Calculated properties

| Crystal | Symmetry | System | Theory | Remark | Result | experiment |
|---|---|---|---|---|---|---|
| cubic perovskite BaVO$_{3}$ | - | - | r2SCAN | - | atomic volume 12.2 Å³/atom | - |
| InNbO$_{3}$ (0001) | R$\bar{3}$, #148 | - | r²SCAN+rVV10 | - | ionization energy 4.39 eV | - |
| Li$_{5}$Ba$_{6}$Cu$_{5}$MgGe$_{4}$Si$_{2}$S$_{24}$ | P1, #1 | - | r2SCAN | - | D$_{calc}$ 3.60 g/cm^3; E$_{compound}$ − E$_{competing}$ phases 30 meV per atom; cohesive energy per atom 4.19 eV atom⁻¹ | - |
| Ni3Ga2Si4 | Immm | (132) surface, no spin | r2SCAN | - | work function Φ 4.93 eV | - |
| ScZr3C4 | I4/mmm | (001) surface | r2SCAN | on the ScZrC2 side of (001), N next to Zr, H to C | adsorption energy ΔE$_{ads}$ of NH$_{3}$ dissociated into neighboring fragments, calculated with r2SCAN -0.58 eV | - |
| Bi$_{2}$ZrO$_{4}$Se | P4/mmm, #123 | - | r2SCAN | - | ΔE$_{f}$ -2.00 eV atom⁻¹ | - |
| ScAlO$_{3}$ perovskite | - | - | HSEsol | - | magnetization M 0.00 Bohr magnetons per atom | - |
| Ba2La2Cu2Ti2O11 | P4/mmm | - | r2SCAN | - | D$_{calc}$ 6.44 g/cm^3; E$_{compound}$ − E$_{competing}$ phases -18 meV per atom; cohesive energy per atom 6.13 eV atom⁻¹ | - |
| Ba$_{2}$MgTeO$_{6}$ | R$\bar{3}$m, #166 | - | r2SCAN | - | elongation of the equilibrium crystal shape 1.48; equilibrium crystal shape (ECS) flatness 1; percentage of total facet area from the dominant form in the equilibrium morphology 70 %; average surface energy of the equilibrium crystal shape 1.00 J m⁻²; 5 nm particle formation energy -2.383 eV atom⁻¹; sphericity of the Wulff shape 0.88 | - |
| ordered SnSe$_{0.75}$S$_{1.25}$ | R3m, #160 | - | r²SCAN+rVV10 | - | D$_{calc}$ 4.93 g/cm^3; E$_{compound}$ − E$_{competing}$ phases 8 meV per atom; cohesive energy per atom 3.60 eV atom⁻¹ | - |
| keatite (SiO$_{2}$) | - | (1 1 3) surface | r2SCAN | may be polar | E$_{surf}$ 1.90 J m⁻² | SiO2 (phase not stated): mean surface energy = 0.3 J/m² |
| Li$_{5}$CuCo$_{3}$Si$_{3}$O$_{12}$ | Pc, #7 | - | r²SCAN+U | - | magnetization M 0.00 Bohr magnetons per atom | - |
| Ti17N18 | P3m1 | - | r²SCAN+rVV10 | - | ΔE$_{f}$ -1.92 eV atom⁻¹ | - |
| Sr$_{3}$SiO$_{5}$ (21$\bar{3}$2) | P6$_{3}$mc, #186 | - | r2SCAN | perhaps lowered by a distortion | E$_{surf}$ 1.16 J m⁻² | - |
| LiCr$_{4}$N$_{5}$ (1 0 1) | C2/m, #12 | - | r2SCAN | - | work function Φ 4.18 eV | - |
| Y$_{3}$NiSn$_{3}$ | C2/m, #12 | - | r2SCAN | - | D$_{calc}$ 6.61 g/cm^3; E$_{compound}$ − E$_{competing}$ phases 15 meV per atom; cohesive energy per atom 4.60 eV atom⁻¹; electronic DOS g(E$_{F}$) 0.50 per eV per atom | - |